DFT results

formula & space group & system & functional & remark & result \\
\hline
LuNiGa intermetallic & Pnma & DFT-r2SCAN optimised structure, b$_0$ < a$_0$ < c$_0$ & LAK + Boltzmann transport with a constant relaxation time & the same calculation in r2SCAN missed its lab check on Hall coefficients for a constant mean free path; so anisotropic that a polycrystal's value can lie far from the mean & weak-field ordinary Hall coefficient at 295 K with the magnetic field along the a axis 0.342 ×10⁻¹⁰ m³/C; normal Hall coefficient at 295 K (low field along b, negative for n-type conduction) -4.76 ×10⁻¹⁰ m³/C; weak-field ordinary Hall constant at 295 K for a c-axis field (positive if hole-like) -0.234 ×10⁻¹⁰ m³/C; direction-averaged ordinary low-field Hall coefficient R$_H$ at 295 K (negative for electrons) -1.55 ×10⁻¹⁰ m³/C \\
N_O defect in melt-quenched amorphous InGaZnO$_4$ (quench rate: 270 K/ps) & - & where the host O had bonds of 1.84, 2.05, 2.14 and 2.18 Å to Ga, Zn, In and Zn, respectively & DFT (r2SCAN) & a learned potential made the glass; not checked against measurements, and a related check on crystals missed; the RPA puts such levels lower in energy; one site in one model & (+/−) level's depth below the conduction band minimum 1.06 eV \\
a free-standing (10-11) film of 4 cation layers cut from hexagonal (P-3m1) La2O3 & - & indexed on a 3.9 × 3.9 × 6.1 Å cell, bare & one-shot HSE06 on r2SCAN+rVV10 orbitals and geometries & not checked against measurements; the k-mesh can miss a band edge & mean IE of the two faces 3.11 eV; E$_{ea}$ averaged over the two sides 0.86 eV; computed band-gap energy (counting any surface states) 2.24 eV \\
cyclo[C(CH$_2$CH$_3$)(SiI$_3$)CHCHCHCH]* → cyclo[C(CH$_2$CH$_3$)(SiI$_2$)CHCHCHCH]* + I* on Si-terminated IrSi(011) (b < a < c) & - & - & r2SCAN+rVV10//rev-vdW-DF2 & the same calculation in rev-vdW-DF2 missed its lab check & barrier height from the adsorbed reactant to the transition state 1.26 eV; apparent activation barrier, referenced to the gas-phase reactant -1.01 eV \\
the gas-phase dissociative ionization e⁻ + ZrCl4(py) → ZrCl4⁺ + pyridine + 2 e⁻ & - & py: pyridine & ωB97M-V//ωB97X-D3(BJ) & not checked against measurements & 0 K thermochemical threshold energy 12.28 eV \\
N$_2$H$_4$(ad) → 2 NH$_2$(ad) on Ru(0001) (NH precoverage: 5.9 nm⁻²) & - & surface cell area 1.02 nm² & harmonic transition-state theory on rev-vdW-DF2 & this method missed its lab check on clean surfaces' barriers; the layer rearranges into a lower form than its reference & log10 of the reverse rate constant in s⁻¹ at 300 °C, per site at unit coverages -4.4 \\
amorphous Ga-Zn oxide (Ga:Zn = 1:5) & - & Ga atom (bonded to 4 O; 3.03 Å from the defect) at an O vacancy holding one H (charge +1; as H on metal; the missing O was bonded to 2 Ga and 1 Zn; nearest metals Ga at 1.7 Å, Zn at 1.8 Å, Ga at 3.0 Å, Zn at 3.5 Å and Zn at 3.5 Å) & DFT (r2SCAN) & such values missed their lab check; a learned potential made the glass; includes a lasting rearrangement of the glass; the sign means little, as η is near 1 & nuclear quadrupole coupling constant C_Q of ⁷¹Ga -12.2 MHz; asymmetry parameter of the nuclear quadrupole interaction 0.95 \\
wurtzite GaN & P63mc & As on N's site next to a vacancy of N, charge 0, spin 1/2, about Cs symmetry & hybrid DFT (HSE06) & - & total spin-up minus spin-down population of the As atoms 0.00 electrons; total spin-up minus spin-down population of the Ga atoms 0.64 electrons; total spin-up minus spin-down population of the N atoms 0.36 electrons \\
aqueous conversion of [Ta(C2H4NO2)(OH)4] (distorted octahedral, singlet, ligand bound by 1 O on N and 1 carbonyl O, protonated at amide N) to [Ta(C2H4NO2)(OH)4(H2O)] (pentagonal bipyramidal, singlet, ligand bound by 1 O on N and 1 carbonyl O, protonated at amide N) & - & balanced by liquid water; ligand, in any protonation state: acetohydroxamate & ωB97M-V/SMD//B3LYP-D4 with no outer waters & not checked against measurements & standard-state Gibbs free energy change (25 °C) 22.4 kJ mol⁻¹ \\
one CO molecule on free-standing monolayer h-BN with a triangular nine-atom hole (six B and three N) whose 9 rim atoms each carry one H & - & in its physisorption well on the way out & r2SCAN+rVV10 & - & COM–sheet midplane separation 3.19 angstrom; in-plane radial distance r of the center of mass from the defect center 4.54 angstrom; angle between the line from the molecule's O to its C and the normal that points away from the sheet 102 degrees; q$_{Bader}$(molecule) -0.01 e; shortest contact distance d$_{min}$ from C in the molecule to B in the sheet 3.14 angstrom; shortest contact distance d$_{min}$ from C in the molecule to N in the sheet 3.30 angstrom \\
GaAs & P63mc & extrinsic stacking fault on (0001), repeated every 56 Å & TASK on r2SCAN geometries & not checked against measurements; a shift away from the gap comes only from the repetition & computed bandgap narrowing 0.002 eV; valence-band offset relative to the perfect crystal (positive when the edge is higher) -0.010 eV; conduction-band-edge shift with respect to the defect-free crystal, ΔE$_{CBM}$ -0.012 eV \\
rutile SnO2 & P42/mnm & Br on O's site & DD-RSH-CAM & a further charge may be stable; this method missed its lab check & most positive stable charge state 1 e; lowest stable charge state 0.00 e \\
Mn at the Σ5 (210)[001] symmetric tilt grain boundary in fcc Rh & - & solute in place of Rh, solute density per area 1.24 nm⁻² & LDA + Landauer transport & the same calculation in r2SCAN missed its lab check on pure metals' clean boundaries; what a magnetic solute adds depends strongly on the functional; may not be converged & spin-up specific resistance 0.685 fΩ m²; RA of the spin-down channel alone 0.728 fΩ m² \\
(Zn, Si)-codoped w-AlN with Zn on 8.33% and Si on 8.33% of cation sites & - & (0001) film, 0% biaxial strain, one Al$_{40}$Zn$_4$Si$_4$N$_{48}$ SQS & r2SCAN+rVV10 & - & mass density 3.541 g/cc; effective polar optical phonon frequency in the plane normal to c 658 1/cm; effective polar phonon frequency parallel to c 608 1/cm \\
a 5-atom Fe cluster on W(110) & - & unreacted with the surface & RPBE & the same calculation in r2SCAN+rVV10 missed its lab check & energy of the heaped or upright form less the flat-lying form 1.05 eV \\
gas-phase ion-pair dissociation e⁻ + SiH(NiPr$_2$) → Si(NiPr$_2$)⁺ + H⁻ + e⁻ & - & - & PBE0-D3(BJ)//ωB97X-D3(BJ) & not checked against measurements & 0 K thermochemical threshold energy 8.35 eV \\